formula & symmetry & functional & result \\
\hline
Th3CTe & Cmcm, orthorhombic & r2SCAN meta-GGA & total solar absorptance of a smooth, flat surface 44 %; localized surface plasmon resonance quality factor −ε_1/ε_2 at 633 nm 0.22; power reflection coefficient at 633 nm 53 %; VLT of a 10 nm film 34 % \\
Ag2ZrBr6 & P-31m & DD-r2SCANH with spin-orbit coupling & computed energy gap 3.3 eV \\